First-principles data

substitutional N atom in the top layer of Cu(100), optimized geometry has N off its nominal site; rev-vdW-DF2 (remark: this method missed its lab check on pure metals); substitution energy (N taken from gaseous NH3 minus 3/2 H2, Cu returned to solid Cu) 2.12 eV; segregation energy (from the like site 5.4 Å deep, negative if this site is favored) -1.34 eV
InMe2(OiPr) adsorbed on hydroxylated α-Al2O3(0001), with 15.3 bridging OH per nm², molecularly adsorbed at 0.73 per nm²; ωB97M-V//r2SCAN+rVV10 (remark: not checked against measurements; counts from the monomer, though the vapour can be largely dimers); adsorption energy (negative if bound) -2.04 eV
gas-phase abstraction pathway from SiHCl3 + NH2 to SiCl3 + NH3; transition-state theory with Eckart tunneling on PBE0-D3(BJ)//ωB97X-D3(BJ); log10 of the rate constant in cm³ molecule⁻¹ s⁻¹ (100 °C, high-pressure limit) -12.8; log10 of the rate constant in cm³ molecule⁻¹ s⁻¹ (200 °C, high-pressure limit) -12.7; log10 of the rate constant in cm³ molecule⁻¹ s⁻¹ (300 °C, high-pressure limit) -12.7; log10 of the rate constant in cm³ molecule⁻¹ s⁻¹ (400 °C, high-pressure limit) -12.6
Au (Fm-3m, No. 225), (111) CTB, 2% in-plane biaxial tension (strain); RPBE on r2SCAN geometries (remark: not checked against measurements); fault energy 27.4 mJ/m²
gas-phase reaction [WF5]2 → 2 WF5; PBE0-D3(BJ) (remark: not checked against measurements; a ground state's spin is unsure); dissociation enthalpy at 298 K 126.4 kJ/mol; reaction entropy at 298 K and 1 bar 215 J/(mol K)
volume diffusion of ruthenium in its own lattice; RPBE+D4 (remark: the same calculation in r2SCAN missed its lab check); formation energy of the Ru vacancy 3.34 eV; formation energy of the Ru self-interstitial 9.05 eV
Gd-substituted polar orthorhombic HfO2 with Gd on 6.25% of cation sites and 1.56% of the O sites vacant to compensate it, (001) film, equibiaxial strain -3%, one SQS realization, cell contents Hf30Gd2O63; r2SCAN+rVV10 (remark: not checked against measurements; 4f levels left out); calculated band gap (counting any defect levels) 3.8 eV
interstitial H at the interface between SiO2 and Si0.75Ge0.25(001) strained to the Si lattice, 0.9-Å depth in Si0.75Ge0.25 relative to interface 2, 2 Si first neighbours at q = +1 versus 1 at q = -1; r²SCAN (remark: one site in one model; the same calculation in HSE06 missed its lab check); transition level above valence band of Si0.75Ge0.25 (+1/-1) 0.36 eV
the reaction 38/3 CuAl2(s) + Cu(P(CH3)3)Cp(g) → 8/3 Al4C3(s) + 41/3 CuAl(s) + AlP(s) + 7 H2(g); optB88-vdW//rev-vdW-DF2 (remark: this method missed its lab check, putting depositions too far uphill); electronic reaction energy -6.18 eV; reaction free energy with each gas at 1 bar (200 °C) -9.93 eV; reaction free energy with each gas at 1 bar (300 °C) -10.39 eV; reaction free energy with each gas at 1 bar (400 °C) -10.86 eV
amorphous SiO2 with 4.1 OH per nm², reaction O-[C3H9Si]* + AlEt3 → O-AlEt2* + [C3H9Si]Et (AlEt3 = triethylaluminium) at a full inhibitor layer of (dimethylamino)trimethylsilane (bound by SiMe3(NMe2) + H* → SiC3H9* + C2H7N; 2.8 per nm²), 1.45 nm² cell; r2SCAN+rVV10 (remark: one patch of a glass that a learned potential made; the slab has a lower form); Bader charge of the reacting O atom at the transition state -1.72 e; Bader charge of the reacting Si atom at the transition state 2.85 e; Bader charge of the reacting Al atom at the transition state 2.42 e; Bader charge of the reacting C atom at the transition state -0.63 e
monoclinic ZrO2 (P2_1/c, No. 14), V_O defect, oxygen site having 4 zirconium neighbours, mean distance 2.21 Å, excess of spin-up over spin-down worth 1 μB at charge +1 and 0 μB at charge 0, charge +1 relaxed to a metastable form; HISS (remark: such barriers missed their lab check, and real ones can be far lower); classical capture barrier from the configuration-coordinate curves (electron capture at charge +1) 0.21 eV; Marcus capture barrier (electron capture at charge +1) 0.19 eV
amorphous 2:1:1 indium-gallium-zinc oxide, O atom (bonded to 3 In and 1 Zn; 3.72 Å from the defect) at interstitial H (charge +1; as a hydroxyl; nearest metals Zn at 2.6 Å, In at 2.6 Å, In at 2.6 Å, Zn at 3.0 Å and Ga at 3.0 Å); r²SCAN (remark: not checked against measurements; a learned potential made the glass; without the cell's charged background, about 0.2 eV higher per unit of positive charge; with the core hole its sign may differ); initial-state O 1s binding-energy shift (relative to its element's mean in the defect-free film) 0.27 eV; initial-state O 1s binding-energy shift (relative to the same atom without the defect) 0.16 eV
gas-phase reaction CH2CNH → CH2CN + H; ωB97M-V//PBE0-D3(BJ); reaction enthalpy at 298 K 300.2 kJ/mol
HfSiO4 (I4_1/amd, No. 141), Al_Si defect, charge +1, spin 1, about C2 symmetry, nucleus: Si with 4 O at 1.62 to 1.63 Å, 3.27 Å from the atom with the most spin, mean of 2 alike; PBEsol on HSE06 geometries (remark: a lower, rearranged state exists; not a gapped ground state in this method); net spin on the atom (in its Voronoi cell) -0.001 electrons
amorphous 1:4:1 indium-gallium-zinc oxide, Ga atom (bonded to 4 O; 2.67 Å from the defect) at interstitial H (charge -1; as H on metal; nearest metals Ga at 1.6 Å, Zn at 2.5 Å, Ga at 2.7 Å, In at 2.9 Å and In at 3.3 Å); r²SCAN (remark: not checked against measurements; a learned potential made the glass; usually not the lowest form at this charge; without the cell's charged background, about 0.2 eV higher per unit of positive charge; with the core hole its sign may differ); initial-state Ga 1s binding-energy shift (relative to its element's mean in the defect-free film) 0.03 eV; initial-state Ga 1s binding-energy shift (relative to the same atom without the defect) -0.22 eV
an isolated pair of neutral C and Cl atoms, lowest electronic state found, head-on collision, by centre-of-mass energy; scalar-relativistic ωB97M-V (remark: not checked against measurements); distance of closest approach (at 1000 eV) 0.308 Å; distance of closest approach (at 3000 eV) 0.1786 Å
an O vacancy near the interface of amorphous SiO2 on amorphous InGaZnO4 (model 2), 3.2 Å into the amorphous InGaZnO4 from interface 1, at a site bonded to 2 Ga + 1 Zn; TASK (remark: one site in one model; the glass itself may hold the carrier; a nearby site is lower; a lower state of another sort isn't counted; not converged with the cell's size; a lower structure may be missing; the same calculation in HSE06 missed its lab check); transition level above valence band of amorphous InGaZnO4 (+2/0) 1.52 eV
2H polytype of MoTe2 (P63/mmc) with niobium replacing 12.5% of the molybdenum (1.6×10²¹ dopant atoms per cm³), neutral dopants periodically arranged in the layered bulk, cell fixed to the undoped r2SCAN+rVV10 one, spin-orbit interaction omitted; r2SCAN on r2SCAN+rVV10 geometries (remark: the same calculation in HSE06 missed its lab check); calculated change in the band gap (undoped host with as many holes in jellium) 0.011 eV
gaseous SnCl4(thf)⁻, doublet, in loosely held pieces, anion of: tetrachloro(tetrahydrofuran)tin; ωB97X-D3(BJ); Hirshfeld charge on the Sn atom 0.36 e; least positive Hirshfeld charge on one Cl atom -0.35 e; most positive Hirshfeld charge on one Cl atom -0.28 e; Hirshfeld spin population on the Sn atom 0.42; lowest Hirshfeld spin population on one Cl atom 0.07; highest Hirshfeld spin population on one Cl atom 0.22
a 4-atom Ir cluster on bare GaN(10-10), lowest form found, unreacted with the surface; rev-vdW-DF2 (remark: the same calculation in r2SCAN+rVV10 missed its lab check; a larger cell may hold a lower, longer shape; the flat form isn't level); binding energy per atom against isolated adatoms (positive if bound) 1.50 eV; energy to detach one atom as an isolated adatom 1.63 eV; energy per atom relative to the bulk metal 2.25 eV; binding energy per atom against free atoms (positive if bound) 5.46 eV; energy to split into adsorbed clusters of 2 and 2 atoms 1.65 eV
O vacancy in a-InGaZnO4 (quench rate 270 K/ps), sample #8, 168 atoms; r2SCAN + transition-state theory (remark: a learned potential made the glass; not checked against measurements; corrected for the glass's own relaxation); log10 of the defect's diffusivity in cm²/s (at 100 °C, Fermi level at the conduction band minimum, with trapping at charge 0) -18.8; log10 of the defect's diffusivity in cm²/s (at 200 °C, Fermi level at the conduction band minimum, with trapping at charge 0) -15.2; log10 of the defect's diffusivity in cm²/s (at 300 °C, Fermi level at the conduction band minimum, with trapping at charge 0) -12.9; log10 of the defect's diffusivity in cm²/s (at 400 °C, Fermi level at the conduction band minimum, with trapping at charge 0) -11.3
Ca/Nb co-substituted Pca2₁ HfO2 (Ca on 3.12% of cation sites, Nb on 6.25% of cation sites), relaxed lattice parameters and positions (zero stress), one Hf29Nb2CaO64 SQS, no configurational averaging; LDA (remark: not checked against measurements); Hill bulk modulus 231 GPa; Hill shear modulus 117 GPa
tetragonal P42/nmc ZrO2 with Sc substituting 12.5% of the cation sites and charge-compensating vacancies on 3.12% of the O sites, relaxed lattice parameters and positions (zero stress), one Zr28Sc4O62 SQS, no configurational averaging; r2SCAN+rVV10 (remark: not checked against measurements); Hill bulk modulus 174 GPa; Hill shear modulus 70 GPa
Si(100)-(2×1), with one H on each dimer atom, reaction Si-H* + SiMe3Cl → Si-Cl* + SiHMe3 (ligand's swap with surface hydrogen), 1.18 nm² cell; r2SCAN+rVV10; zero-point correction to the adsorption energy before reaction 0.02 eV; zero-point correction to the reaction energy (from the separated reactants to the separated products) 0.00 eV
gas-phase reaction WF6 + H2O → WF5(OH) + HF; transition-state theory on r2SCAN-D4//PBE0-D3(BJ) (remark: not checked against measurements; the barrier from the reactants' complex may be much higher); log10 of the rate per molecule in s⁻¹ under 100 Pa of the co-reactant (200 °C) -4.1; log10 of the rate per molecule in s⁻¹ under 100 Pa of the co-reactant (300 °C) -2.9; log10 of the rate per molecule in s⁻¹ under 100 Pa of the co-reactant (400 °C) -2.0
gas-phase reaction SnCl3(OtBu) → SnCl3(OH) + Me2C=CH2; PBE0-D3(BJ) (remark: not checked against measurements); activation enthalpy at 298 K (one step) 203.1 kJ/mol; activation entropy at 298 K and 1 bar (one step) 20 J/(mol K)
Mo(PF3)2* → Mo(PF3)* + PF3* on Si-terminated Mo3Si(110); r2SCAN+rVV10//rev-vdW-DF2 (remark: the same calculation in rev-vdW-DF2 missed its lab check); activation barrier from the adsorbed reactant 1.36 eV
interstitial H near the Si0.5Ge0.5/Si(001) interface, with the Si0.5Ge0.5 pseudomorphic, z = 7.4 Å into Si0.5Ge0.5 from interface 1, at charge +1 1 Ge and 1 Si neighbours, at charge -1 1 Si neighbours; HSE06 (remark: one site in one model; shallow levels aren't counted); stable charge with the Fermi level at the VBM of Si0.5Ge0.5 1 e; stable charge with the Fermi level at the CBM of Si0.5Ge0.5 -1 e
zinc-blende AlP (F-43m), As on Al's site, charge +2, no free-carrier scattering, 1e20 defects/cm³; HSE06 (partly with r2SCAN force constants) + T-matrix and Boltzmann transport (remark: the same calculation in r2SCAN missed its lab check on dopants that give free carriers; the defect's scattering is probably a little low); reduction of the lattice thermal conductivity at 300 K 43 %; added thermal resistivity at 300 K 7.1 m K/kW
Ge (Fd-3m, No. 227), Zr_Ge at the (111) intrinsic stacking fault, q = 0, with respect to the same defect in the bulk; HSE06 on r2SCAN geometries (VASP) (remark: not checked against measurements; a lower structure may be missing); site energy (0.4 Å from the fault's middle, in hexagonal stacking) -0.435 eV; site energy (2.9 Å from the fault's middle, in hexagonal stacking) -0.112 eV; site energy (3.7 Å from the fault's middle, in cubic stacking) -0.455 eV
Cu on Zr's site in amorphous ZrB2, mean over sites; PBEsol on r2SCAN geometries (remark: not checked against measurements; a learned potential made the glass); substitution energy (against bulk Cu and bulk Zr) 2.61 eV
gas-phase reaction Te(OEt)2 + H2O → Te(OH)(OEt) + EtOH; ωB97M-V//PBE0-D3(BJ) (remark: not checked against measurements; the barrier from the reactants' complex may be much higher); activation enthalpy at 298 K (one step, from separated reactants) 54.9 kJ/mol; Gibbs energy of activation at 298 K and 1 bar (one step, from separated reactants) 100 kJ/mol; Gibbs energy of activation at 500 K and 1 bar (one step, from separated reactants) 132 kJ/mol; Gibbs energy of activation at 700 K and 1 bar (one step, from separated reactants) 163 kJ/mol